When the Rh-Cu-Al compound Rh3Cu3Al2 (R-3m) (at 4 GPa) is calculated with PBE, the relative change in volume ΔV/V_0 is -2.586 %.

We ran PET-OMAD-S (machine-learned potential) on the Lu-Zn compound Lu2Zn17 (R-3m) (+1.6% biaxial strain in the (0001) plane) and found that its strain energy per atom is 4.037 meV/atom and its avg. in-plane stress (+ = tension) is 2.626 GPa.